Formula	Symmetry	Functional	ΔEf [eV per atom]
YSb3O9	P21/m	r2SCAN	-1.99
NiSr3Zn2	Pnma	r²SCAN+rVV10	-0.12